Q: What does BEEF-vdW give for Co6IrPt (P-6m2, #187) (remark: doubtful: it includes the strain energy of another functional's geometry)?
A: The ΔH_f is 0.00 eV atom⁻¹.

Task: estimate the PBEsol result for Co2Pt3Ni3 (Cm).
Answer: ΔH_f 0.00 eV atom⁻¹

Task: estimate the PBEsol result for AlBeIrZr (F-43m, #216).
Answer: ΔH_f -0.62 eV atom⁻¹

Q: What does LAK give for Ag2CaS4Si (Pmn2_1, #31) (remark: doubtful: it includes the strain energy of another functional's geometry)?
A: The ΔH_f is -1.00 eV atom⁻¹.

Task: estimate the PBEsol result for AlBaGa2Zn (Imm2, #44).
Answer: ΔH_f -0.39 eV atom⁻¹

Task: estimate the SCAN result for Na2H4InO4Br (P4/nmm) (remark: doubtful: it includes the strain energy of another functional's geometry).
Answer: ΔH_f -1.46 eV atom⁻¹

Task: estimate the HSE06 result for AuCaLaZn (F-43m, #216) (remark: doubtful: it includes the strain energy of another functional's geometry).
Answer: ΔH_f -0.54 eV atom⁻¹

Q: What does PBEsol give for AlCu5NiRu (Pmm2, #25)?
A: The ΔH_f is -0.01 eV atom⁻¹.

Q: What does LDA give for MoNi4 (I4/m)?
A: The ΔH_f is -0.13 eV atom⁻¹.

Task: estimate the MACE-MPA-0 (machine-learned potential) result for Ni4PdPtRu2 (Pmm2, #25).
Answer: ΔH_f 0.14 eV atom⁻¹

Q: What does r2SCAN+D3(BJ) give for Ti2TaS2Se4 (P3m1)?
A: The ΔH_f is -1.17 eV atom⁻¹.

Task: estimate the SevenNet-l3i5 (machine-learned potential) result for F6SbTl3 (R3, #146).
Answer: ΔH_f -2.07 eV atom⁻¹

Task: estimate the vdW-DF-C09 result for RbLiH2Br2Cl2 (P1) (remark: doubtful: it includes the strain energy of another functional's geometry).
Answer: ΔH_f -1.43 eV atom⁻¹

Q: What does MACE-MPA-0 (machine-learned potential) give for Li3O4Rh (I4/mmm, #139)?
A: The ΔH_f is -1.26 eV atom⁻¹.

Q: What does rev-vdW-DF2 give for NbPtS8Sn2 (P2/m, #10)?
A: The ΔH_f is -0.60 eV atom⁻¹.

Task: estimate the r2SCAN+rVV10 result for Ti2Se3Te (P-6m2).
Answer: ΔH_f -1.04 eV atom⁻¹